DFT results

Within DFT-r2SCAN, Ca3SbBO3 (P63/mmc) is found to have a mean longitudinal optical phonon energy of 42 meV.
Within r2SCAN + SOC, holes in ZrP2O6F2 (P-3m1) is found to have a thermoelectric power (TEP) at 300 K with doping of 1e+18 per cubic centimetre of 652 uV/K, a thermoelectric power (TEP) at 300 K with doping of 1e+19 per cubic centimetre of 454 uV/K, a thermoelectric power (TEP) at 300 K with doping of 1e+20 per cubic centimetre of 257 uV/K and a thermoelectric power (TEP) at 300 K with doping of 1e+21 per cubic centimetre of 78 uV/K.
Holes in barium strontium magnesium phosphide BaSrMgP2 (Cmc21, no. 36) was studied in HSE06 + SOC, where its thermoelectric power (TEP) at 600 K with doping of 1e+18 per cubic centimetre equals 614 uV/K, its thermoelectric power (TEP) at 600 K with doping of 1e+19 per cubic centimetre equals 418 uV/K, its thermoelectric power (TEP) at 600 K with doping of 1e+20 per cubic centimetre equals 235 uV/K and its thermoelectric power (TEP) at 600 K with doping of 1e+21 per cubic centimetre equals 100 uV/K.
Within DFT-r2SCAN, calcium carbonate-IIIb is found to have a highest polar LO phonon frequency of 1632 cm-1.
Within r2SCAN+rVV10, Nd3Au3Sb4 (I-43d) (at 600 K) is found to have a lattice heat conductivity of 0.88 W m⁻¹ K⁻¹, a lattice thermal conductivity without isotope scattering of 0.93 W m⁻¹ K⁻¹, a κ_lat (grain size 100 nm) of 0.70 W m⁻¹ K⁻¹, a lattice component of thermal diffusivity of 0.54 mm²/s, a constant-volume heat capacity of 1.63 MJ/(m³ K) and a heat-capacity-weighted relative anharmonic linewidth (% of phonon frequency) of 2.9.
Within DFT-r2SCAN, the gallium aluminum nitride GaAl7N8 (Cm, no. 8) is found to have a m_h* (Fröhlich model) of 1.5 m₀ and an electron Fröhlich mass of 0.31 m₀.
Within r2SCAN+rVV10, the potassium copper telluride KCuTe (P63/mmc, no. 194) is found to have an E_hull of 2 meV atom⁻¹, an atomization energy per atom of 3.21 eV/atom, a mass density of 4.56 g/cc and a formation energy with SOC of -0.680 eV/atom.
Within HSE06 + SOC, holes in Y4Te3Se4 (C2/m) is found to have a thermoelectric power (TEP) at 600 K with doping of 1e+18 per cubic centimetre of 692 uV/K, a thermoelectric power (TEP) at 600 K with doping of 1e+19 per cubic centimetre of 494 uV/K, a thermoelectric power (TEP) at 600 K with doping of 1e+20 per cubic centimetre of 299 uV/K and a thermoelectric power (TEP) at 600 K with doping of 1e+21 per cubic centimetre of 117 uV/K.
Within DFT-r2SCAN, the Ti 2p core level of AlB2-type titanium diboride (P6/mmm, no. 191) (reference: titanium, in space group 194) is found to have a Fermi-referenced E_B of 454.32 eV, a core-electron binding energy shift (ΔCEBE) of 0.52 eV, a core-level shift in the initial-state approximation of 0.18 eV and a core-level shift due to final-state effects of 0.34 eV.
Mg2ZnO3 (Cc) was studied in DFT-r2SCAN (remark: signs depend on the cell's orientation), where its electronic part of the linear electro-optic coefficient r33 equals -0.94 pm/V, its electronic part of the linear electro-optic coefficient r11 equals 0.61 pm/V, its electronic part of the linear electro-optic coefficient r62 equals -0.63 pm/V, its electronic part of the linear electro-optic coefficient r21 equals -0.63 pm/V, its electronic part of the linear electro-optic coefficient r13 equals 0.45 pm/V and its electronic part of the linear electro-optic coefficient r51 equals 0.45 pm/V.
Holes in copper titanium selenide Cu4TiSe4 (I-42m, no. 121) was studied in HSE06 + SOC, where its thermoelectric power (TEP) at 300 K with doping of 1e+18 per cubic centimetre equals 565 uV/K, its thermoelectric power (TEP) at 300 K with doping of 1e+19 per cubic centimetre equals 370 uV/K, its thermoelectric power (TEP) at 300 K with doping of 1e+20 per cubic centimetre equals 200 uV/K and its thermoelectric power (TEP) at 300 K with doping of 1e+21 per cubic centimetre equals 99 uV/K.
the indium aluminum sulfide InAlS3 (Cmc21, no. 36) was studied in r2SCAN+rVV10 (remark: without LO-TO splitting), where its top zone-centre optical mode equals 484 cm-1.
Within DFT-r2SCAN, strontium thiocyanate (C2/c, no. 15) is found to have a frequency ω of the strongest infrared-active mode of 2099 cm-1, an IR intensity of the most intense mode of 1422 km/mol, a total IR intensity of 2957 km/mol and a highest polar LO phonon frequency of 2133 cm-1.
Within r2SCAN+U, Na4CoTeO6 (P2/c) is found to have a square root of the per-axis mean-square displacement (MSD) of Na at 0 K of 0.063 Å, a square root of the per-axis mean-square displacement (MSD) of Co at 0 K of 0.041 Å, a square root of the per-axis mean-square displacement (MSD) of Te at 0 K of 0.029 Å and a square root of the per-axis mean-square displacement (MSD) of O at 0 K of 0.054 Å.
silver ferrite (C2/c, no. 15) was studied in r2SCAN+U, where its square root of the a-axis mean-square displacement of O at 298 K equals 0.079 Å, its u_rms(O) along b at 298 K equals 0.079 Å and its rms thermal displacement of O atoms parallel to c at 298 K equals 0.081 Å.
Within r2SCAN+rVV10 and r2SCAN, In4AsP3 (Amm2) is found to have a highest longitudinal piezoelectric constant e of 0.01 C/m2, a highest longitudinal piezoelectric charge constant d of 0.1 pC/N, a largest shear piezoelectric strain coefficient of 0.2 pC/N, an absolute value of the hydrostatic piezoelectric modulus d_h of 0.0 pC/N, a piezoelectric voltage constant g_33 maximized over crystal orientation of 1.1 mV m/N and a maximum thickness-mode electromechanical coupling coefficient k_t² of 0.0 %.